Simulation summary

At the ωB97X-D3(BJ) level, the vapor-phase ligand metathesis of ZrCl4 with Al(CH3)3 giving Zr(CH3)Cl3 and Al(CH3)2Cl shows a Zr-C distance (new bond in the first product) of 2.17 Å, a Zr-C Mayer bond order (new bond in the first product) of 1.09, a Hirshfeld charge on the Zr in the first product of 0.66 e, a Al-Cl distance (new bond in the second product) of 2.11 Å, a Al-Cl Mayer bond order (new bond in the second product) of 1.14 and a Hirshfeld charge on the Al in the second product of 0.58 e.